DFT results

palladium(II) selenide (space group P42/m, #84), Cu(Pd) center (site 3 of 3), substitution level 1/16 | MACE-MPA-0 (machine-learned potential) | substitution energy E_sub: 0.64 eV
SrMgCuSb2 (space group P3m1), Si substituting for Sb (next to 1 Cu and 3 Mg), 1 in 12 | DFT-PBEsol | substitution energy E_sub: 1.37 eV
ordered Hf0.5Zr0.5C (space group R-3m, #166), F(C) center, substitution level 1/14 | DFT-PBE (remark: doubtful: it includes the strain energy of another functional's geometry) | substitution energy E_sub: -2.99 eV
antifluorite magnesium plumbide, In(Mg) center, substitution level 1/16 | PET-MAD-S 1.6 (machine-learned potential) | substitution energy E_sub: 0.76 eV
LaCuOS (space group P4/nmm), Sb substituting for S, 1 in 8 | DFT-PBE | substitution energy E_sub: 2.16 eV
TiAl3 (space group C2/m), Mn substituting for Ti, 1 in 6 | DFT-PBEsol | substitution energy E_sub: 0.54 eV
ordered Ge0.4Si0.6 (space group P-1, #2), As(Si) center (next to 3 Ge and 1 Si), substitution level 1/18 | optB88-vdW (remark: doubtful: it includes the strain energy of another functional's geometry) | substitution energy E_sub: 0.68 eV
LaNi2As2 (space group Cmme), Co substituting for Ni (4-fold site), 1 in 12 | MS2 (remark: doubtful: it includes the strain energy of another functional's geometry) | substitution energy E_sub: 0.07 eV